Calculated properties

r²SCAN predicts that rhombohedral Mg3Ba2Li [R-3m] has an E_form of -0.05 eV/atom.
r²SCAN predicts that orthorhombic V4MnN5 [Cmcm] has an E_form of -1.16 eV/atom.
r2SCAN+rVV10 predicts that rhombohedral TcAgCl6 [R-3] has an E_form of -0.86 eV/atom.
r²SCAN predicts that cubic CdPtSm4 [F-43m] has an E_form of -0.64 eV/atom.
r2SCANh gives rhombohedral Y4P3 [R-3m] an E_form of -1.61 eV/atom.
r²SCAN gives monoclinic copper(II) pyrophosphate (Cu2P2O7) [C2/m] an E_form of -1.75 eV/atom.
r²SCAN predicts that hexagonal HfScTe2 [P63/mmc] has an E_form of -1.01 eV/atom.
r2SCAN+rVV10 gives monoclinic Ge5As2Te [C2/m] an E_form of -0.01 eV/atom.
r²SCAN gives orthorhombic Pd3Ge [Pnma] an E_form of -0.44 eV/atom.
r²SCAN predicts that rhombohedral OsBaK2O6 [R-3] has an E_form of -1.78 eV/atom.
r²SCAN predicts that Pb2SnTaSe2 [P-6m2] has an E_form of -0.43 eV/atom.
r2SCAN+rVV10 gives rhombohedral Gd2SeBr2 [R-3m] an E_form of -2.00 eV/atom.